Simulation summary

We ran r2SCAN+rVV10 on the ligand transfer F* + HBr → Br* + HF, which hands Br to a top Hf atom (originally bonded to 6 F) on HfF4(100) (1.52 nm² cell) and found that its zero-point vibrational energy correction to the barrier from the adsorbed state is -0.06 eV, its ΔZPE of the transition state relative to the separated reactants is 0.01 eV, its zero-point correction to the adsorption energy before reaction is 0.07 eV and its zero-point vibrational energy correction to the overall reaction energy, separated reactants to separated products is 0.05 eV.

We ran r2SCAN+rVV10 on an O atom (in C9H21O3Ti; bonded to C and Ti; accepting an H bond from O; one of 3 alike) of the adsorbed product of the step O-H* + Ti(OiPr)4 → O-Ti(OiPr)3* + iPrOH on non-crystalline Ta2O5 carrying 4.7 OH per nm² of surface (coverage 0.79 per nm²) (remark: one small patch, and a learned potential made the glass; the surface is metastable, as it has a lower form; the product may have lower forms) and found that its oxygen–carbon bond length is 1.43 angstrom, its oxygen–titanium bond length is 1.82 angstrom, its H···A contact length of the accepted hydrogen bond (D = O) is 1.93 angstrom and its z − z(top heavy atom of the adsorbate-free surface) is 1.0 angstrom.

We ran transition-state theory on HSE06-D3(BJ)//r2SCAN+rVV10 on the ligand transfer F* + Ga(NMe2)3 → NMe2* + GaF(NMe2)2, which hands NMe2 to a top Zn atom (originally bonded to 4 F and 1 O) on fluorinated wurtzite ZnO(10-10), with 11.9 F per nm² (1.34 nm² cell) (remark: r2SCAN+rVV10 missed its lab check on barriers; a higher saddle may lie on the way; its electronic state is in doubt; the path was followed in a higher electronic state; the surface is metastable, as it has a lower form) and found that its log10 of the surface reaction rate constant in s⁻¹ at 150 °C, from the adsorbed state is -7.2, its log10 of the surface reaction rate constant in s⁻¹ at 250 °C, from the adsorbed state is -3.3 and its log10 of the surface reaction rate constant in s⁻¹ at 350 °C, from the adsorbed state is -0.6.

When the aqueous cleavage of the Sc-N bond of ScCl2(H2O)-NHSc(OH)2(H2O) (a cluster model of ScN) by HF (3 further explicit waters, etchant at 1 mol/L, a path on which the metal first binds the new group) is calculated with ωB97M-V/C-PCM//B3LYP-D4 (remark: this method missed its lab check; the change with temperature is unreliable; the metal has fewer neighbors than in many solids, so may react far more easily than its film; the metal may hold too few waters; ωB97M-V's barriers on metals are below measured ones; forms with a further bridge, which can be much lower, were left out), the log10 of the per-bond transition state theory rate in s⁻¹ at 80 °C in 1 M etchant is 1.2.

When the band of the antisymmetric Ge-H stretch of GeH2 bonded to Ge and Si (one mode per cell) at the reacting site after the step Ge2H6(g) → Ge2H5* + H* (at the two atoms of one dimer (bare Si and bare Si)) on (2×1) Si(001) with H termination everywhere else (2.4 nm² cell) is calculated with rev-vdW-DF2 (remark: the product may have lower forms), the harmonic frequency ω is 2033 cm⁻¹.

We ran a mean-field microkinetic model on r2SCAN+rVV10//rev-vdW-DF2 (worse than guessing on published processes) on three-reactant thermal ALD of copper on the Cu(111) facet, with a [CuCl]3 dose, then a CH3CH2I dose, then a H2 dose (doses: 10 Pa for 2 s then 100 Pa for 10 s then 100 Pa for 10 s, with 5 s purges) (remark: this model missed its lab check; growth may be false or begin too cold, as the functionals may put it too far downhill) and found that its minimum temperature of the ALD window, scanned from 50 to 400 °C is 175 °C and its top of the ALD temperature window over a 50 to 400 °C sweep is 400 °C.

We ran r2SCAN meta-GGA on heavily Ca-doped ZnO (P6₃mc) at a doping level of 5.9×10²⁰ cm⁻³ (1.39% of Zn replaced) (periodic array of neutral dopants, at the undoped r2SCAN lattice, no spin-orbit coupling) (remark: not checked against measurements) and found that its change in VBM energy due to doping, with the host atom cores as reference is -0.002 eV, its spectral weight PKm(k) of the valence band edge state is 98 %, its Ca character at the top of the valence band is 0.1 %, its conduction-band shift ΔEc relative to the undoped crystal, aligned at the host cores is 0.042 eV, its retained spectral weight at the conduction band minimum (CBM) is 98 % and its Ca-projected weight of the conduction-band edge is 0.3 %.

When acetylacetone (enol) adsorbed on GaN(10-10), with one F on each top Ga and one H on each top N (coverage 1.01 per nm², intact) is calculated with r2SCAN+rVV10 (remark: not checked against measurements), the adsorption energy E_ads (negative = exothermic) is -0.88 eV.

When an H atom (neighbours In at 1.74 Å (which has 4 O), In at 2.32 Å (5 O); nearest O at 2.40 and 2.62 Å) at an O vacancy holding one H (charge -1; as H on metal; the missing O was bonded to 4 In; nearest metals In at 1.7 Å, In at 2.3 Å, In at 2.4 Å, In at 2.7 Å and In at 3.2 Å) in amorphous oxide of In and Ga in the atomic ratio 3:1 is calculated with r2SCAN meta-GGA (remark: such values missed their lab check, which had only other elements; a learned potential made the glass; it may ionize in a larger cell; metals trap two of the electrons, and in HSE06 such forms are almost never as stable as charge +1), the NQCC C_Q for ²H is 0.051 MHz and the asymmetry parameter of the nuclear quadrupole interaction is 0.38.

We ran harmonic transition-state theory on r2SCAN+rVV10//rev-vdW-DF2 on the surface reaction HCHO* → HCO* + H* over Ru(0001) at a chd coverage of 1.9 per nm² (1.59 nm² cell, chd: 1,3-cyclohexadiene) (remark: the same calculation in rev-vdW-DF2 missed its lab check on clean surfaces' barriers; an adsorbed state may be short-lived) and found that its log10 of the reverse rate constant in s⁻¹ at 300 °C, per site at unit coverages is 7.1.

When the reaction Cu(acac)2* → Cu(acac)* + acac* on Al/Cu-terminated η2-CuAl(001) (axes b < c < a) (acac: acetylacetonate) is calculated with rev-vdW-DF2 (remark: this method missed its lab check; it probably has a faster way to split), the energy barrier for the surface reaction from the adsorbed initial state is 0.30 eV and the saddle-point energy with respect to the gaseous reactant is -4.11 eV.

When the elementary step MoOCl4* → MoCl4* + O* on Mo3Si(110) (Si termination) with CH3 pre-adsorbed at 5.9 per nm² (1.35 nm² cell) is calculated with harmonic transition-state theory on RPBE//rev-vdW-DF2 (remark: the layer rearranges into a higher form than its reference, and a lower one may exist; may be too fast, as any rise to the separated fragments isn't counted; the reactant is unbound in this method, so this means little), the lg(k_fwd/s⁻¹) at 200 °C is 1.9, the lg(k_fwd/s⁻¹) at 300 °C is 3.7 and the lg(k_fwd/s⁻¹) at 400 °C is 5.0.

When a Zn atom (bonded to 4 O; 2.87 Å from the defect) at interstitial H (charge -1; as H on metal; nearest metals Zn at 1.8 Å, In at 2.0 Å, In at 2.1 Å, Zn at 2.9 Å and Zn at 2.9 Å) in amorphous In-Zn oxide (In:Zn = 1:2) is calculated with r2SCAN meta-GGA (remark: such values missed their lab check; a learned potential made the glass; usually not the lowest form at this charge; includes a lasting rearrangement of the glass), the ⁶⁷Zn quadrupolar coupling constant C_Q is 5.8 MHz and the asymmetry parameter of the nuclear quadrupole interaction is 0.31.

When the cleavage of the Si–O bond in Si(OH)3-OSi(CH3)3 (a model cluster for a silylated oxide or low-k dielectric) by aqueous OH⁻ (3 further explicit waters, etchant at 1 mol/L, associative path) is calculated with LC-ωPBE-D3(BJ)/SMD//B3LYP-D4 (remark: this method missed its lab check; the change with temperature is unreliable), the log10 of the per-bond transition state theory rate in s⁻¹ at 80 °C in 1 M etchant is 3.5.

We ran DD-r2SCAN on F at the O position next to an interstitial F atom in Ga1 In1 O4 Zn1 (P2/m) (with its cations ordered, on the O site with 2 Ga + 2 Zn neighbours at a mean 1.99 Å, net spin 1 μB at charge +1 and 0 μB at charge 0) and found that its ΔQ (+1/0) is 4.03 amu^½ Å and its ΔR_max between charge states +1 and 0 is 0.42 angstrom.

When an I atom (bonded to Si of the surface) of reacted HfI4 (split into HfI2 (on Ni and Si), I (on Ni) and I (on Si)) on bare, unpassivated NiSi(010) (space group No. 62, Pnma setting, b shortest) (coverage 0.89 per nm²) is calculated with PBEsol ΔSCF on r2SCAN+rVV10 geometries (remark: its lab check passed, but had no case like this; the thin slab distorts; the surface is metastable, as it has a lower form; other products may be lower), the I 3d5/2 BE (vs. EF, one-point calibration to experiment) is 619.30 eV.

We ran HSE06 hybrid DFT on Ga on Si's site next to Ge on Si's site in α-quartz SiO2 (P3221) (charge 0, spin 1/2, about C1 symmetry, nucleus: O with 1 Si at 1.62 Å and 1 Ge at 1.71 Å, 2.8 Å from the atom with the most spin) (remark: HSE06, which gave the structure, may spread the hole too far) and found that its ¹⁷O Fermi contact term is 0.78 MHz, its anisotropic ¹⁷O hyperfine coupling constant b (A∥ = a + 2b) is -6.52 MHz, its oxygen-17 quadrupole coupling constant (QCC) is -7.05 MHz, its nuclear quadrupole coupling asymmetry η is 0.41, its Voronoi spin population of the atom is 0.033 electrons and its l = 1 component of the spin population in the atom's PAW sphere is 0.031 electrons.

When the gas-phase dissociation MnCp(CO)2(PH3)⁻ (in loosely held pieces) → Mn(CO)2(PH3) + Cp⁻ is calculated with ωB97M-V//ωB97X-D3(BJ) (remark: not checked against measurements; the double hybrid and the other functionals disagree), the D(0 K) is 2.67 eV.

We ran r2SCAN meta-GGA on Y at the Al position next to an O monovacancy in alpha-Al2O3 (net spin 0 μB at charge 0 and 1 μB at charge -1) (remark: such values missed their lab check) and found that its 0 K emission peak width (FWHM) for capture of a VBM hole by the -1 charge state is 0.66 eV.

We ran r2SCAN meta-GGA on Hf at the coincidence boundary between Mo (001) and TiN (001) (one solute atom per 0.79 nm², matched at 8:9 surface cells, rotated by 45°, TiN strained by -0.7% and -0.7%) (remark: not checked against measurements; an idealized interface, with no sites tried inside the TiN) and found that its E_seg at the most favorable segregation site, relative to a substitutional site in bulk Mo (negative if bound) is -1.22 eV.

We ran rev-vdW-DF2 on CH3OH adsorbed on Si-terminated ZrSi2(021) (axes c < a < b) (remark: this method missed its lab check on binding energies) and found that its ΔG of adsorption at 200 °C and a pressure of 10 Pa, harmonic adsorbate model is 0.44 eV, its ΔG of adsorption at 300 °C and a pressure of 10 Pa, harmonic adsorbate model is 0.68 eV and its ΔG of adsorption at 400 °C and a pressure of 10 Pa, harmonic adsorbate model is 0.91 eV.

When the band of the symmetric C-H stretch of CH3 bonded to Si (3 modes per cell) at the reacting site before the step SiMe3* → SiMe2* + Me* (earlier: SiMe3(NMe2) dissociates at its bond to NMe2) on clean Ir(111) (1.0 nm² cell) is calculated with rev-vdW-DF2 (remark: not checked against measurements), the IR intensity per cell with the field normal to the surface is 9.2 km/mol.

When C on O's site next to Y on Hf's site in HfO2 (Pca21) (charge 0, spin 1/2, on the O site with 4 Hf at a mean 2.18 Å, about C1 symmetry, nucleus: C with 1 O at 1.44 Å, 3 Hf at 2.21 to 2.38 Å and 1 Y at 2.59 Å, part of the defect and with the most spin) is calculated with HSE06 hybrid DFT (remark: the electron may be partly the host's own), the ¹³C hyperfine A-tensor eigenvalue closest to zero is -2.18 MHz, the principal ¹³C hyperfine coupling constant of intermediate magnitude is -7.18 MHz, the ¹³C hyperfine principal value Azz (largest in magnitude) is 189 MHz and the core-polarization contribution to the ¹³C isotropic hyperfine coupling constant is -74.1 MHz.

When an In atom (bonded to 6 O at 2.08 to 2.41 Å) (the higher in coupling of 2 such) in a-InGaZnO (In:Ga:Zn = 2:3:1) (defect-free, quenched sample 5) is calculated with r2SCAN meta-GGA (remark: such values missed their lab check, which had only other elements; a learned potential made the glass), the QCC C_Q for In-115 is 389 MHz and the asymmetry parameter of the nuclear quadrupole interaction is 0.07.